First-principles data

r²SCAN gives the (1-12) surface of Mn3Fe9Co (P1) a specific surface energy of 2.2 J/m2.
r²SCAN predicts that the (001) surface plane of Zr₂ZnN (Cmcm) has a specific surface energy of 1.7 J/m2.
r²SCAN+rVV10 predicts that the (123̄0) surface plane of Ta₃Te₄ (P6₃/m) has a specific surface energy of 0.8 J/m2.
r²SCAN+U+rVV10 predicts that the (111) surface plane of double perovskite Ba₂NiMoO₆ (Fm3̄m) (remark: may be polar) has a specific surface energy of 1.8 J/m2.
r²SCAN predicts that the (10-1) surface of Rb3InO3 (P21/c) has a specific surface energy of 0.4 J/m2.
r²SCAN predicts that the (301) surface plane of VMo₄Si₃ (I4/mcm) has a specific surface energy of 2.8 J/m2.
r²SCAN gives the (110) surface plane of ytterbium(II) chloride (Pbca) a specific surface energy of 0.5 J/m2.
r²SCAN predicts that the (111) surface plane of LaGaOS₂ (Pbcm) has a specific surface energy of 0.6 J/m2.
r²SCAN gives the (010) surface plane of Mg₄Ti₅TaO₁₆ (P1) (remark: may be polar) a specific surface energy of 1.4 J/m2.
r²SCAN gives the (101̄0) surface plane of HfReSi (P6̄2m) a specific surface energy of 3.0 J/m2.
r²SCAN gives the (010) surface plane of Cs₂₄LaPr₇O₂₄ (Cm) (remark: perhaps lowered by a distortion) a specific surface energy of 0.2 J/m2.
r²SCAN predicts that the (131) surface plane of CaLaGe₃ (Cmcm) has a specific surface energy of 0.6 J/m2.